{"compound": "Hg4ZnS5", "space_group": "I-4m2", "system": "(100) surface, 4.1 Å film", "method": "HSE06 hybrid DFT", "VBM depth below vacuum [eV]": 5.99}
{"compound": "Tl₂PdF₆", "space_group": "P3̄m1, No. 164", "method": "r²SCAN+SOC", "ΔE_f [eV/atom]": -1.77}
{"compound": "Pd₂PtLa₂", "space_group": "Immm, No. 71", "system": "(001) facet, film 8.0 angstroms in thickness", "method": "r2SCAN meta-GGA", "WF [eV]": 2.17}
{"compound": "Cu₂C₃S₃", "space_group": "P1̄, No. 2", "method": "PBEsol+DMFT", "largest long-lived d-shell local moment in the paramagnetic state [μB]": 0.030, "largest instantaneous d-electron local moment [μB]": 0.464}
{"compound": "In₂MgSe₂Te₂", "space_group": "C2, No. 5", "method": "HSE06 hybrid DFT", "incompressibility [GPa]": 26}
{"compound": "TaS2H", "space_group": "R3m", "system": "P substituting for S (site 1 of 2), 1 in 14", "method": "HSE06+D3(BJ)", "remark": "doubtful: it includes the strain energy of another functional's geometry", "substitution energy [eV]": 2.71}
{"compound": "SnSc₂GeSb₂Te₈", "space_group": "Pm, No. 6", "method": "LAK", "calculated VBM–CBM gap [eV]": 0.42}
{"compound": "Zn₂AgBa", "space_group": "R3̄m, No. 166", "system": "(112̄0) facet, film 9.0 angstroms in thickness", "method": "HSE06 hybrid DFT", "WF [eV]": 2.85}
{"compound": "Ni₆MnCr", "space_group": "P4/mmm, No. 123", "system": "neutral nickel vacancy defect (next to 4 Mn and 8 Ni), 32-atom host supercell", "method": "r2SCAN meta-GGA", "N(E) within ~0.4 eV of E_F [states/eV per atom]": 0.914, "spin polarization near the Fermi level [%]": 8.23, "cell spin magnetic moment [μB]": 34.29, "maximum spin magnetic moment on a single atom [μB]": 3.747}
{"compound": "Fe₂C", "system": "(010) film, thickness ~10 Å, Ni replacing the outermost Fe atoms", "method": "DFT (PBEsol)", "net magnetization [μB/atom]": 0.79}
{"compound": "Ba2Ca2SbBiS", "space_group": "I4mm", "system": "(100) surface, 13.0 Å film", "method": "mBEEF", "CBM depth below vacuum [eV]": 2.85}
{"compound": "ScAsTe", "space_group": "Pnma, No. 62", "system": "(010) facet, film 5.8 angstroms in thickness", "method": "MS1", "calculated VBM–CBM gap [eV]": 0.00}
{"compound": "Sn₃AuPt₄La₂", "space_group": "P4̄m2, No. 115", "system": "neutral hydrogen interstitial, 30-atom host supercell", "method": "TM", "N(E) within ~0.4 eV of E_F [states/eV per atom]": 0.569}
{"compound": "TaHf₃N₄", "space_group": "Pmm2, No. 25", "system": "titanium on the hafnium site (site 2 of 3), sublattice concentration 1/12", "method": "r2SCAN meta-GGA", "substitution energy [eV]": 0.08}
{"compound": "Hf3Zr2Se10", "space_group": "C2/m", "system": "sheet, 2 layers", "method": "rVV10", "cleavage energy [J/m^2]": 0.43}
{"compound": "YSeO₃F", "space_group": "P2₁/c, No. 14", "system": "sulfur on the selenium site, sublattice concentration 1/4", "method": "vdW-DF-cx", "remark": "doubtful: it includes the strain energy of another functional's geometry", "substitution energy [eV]": -1.78}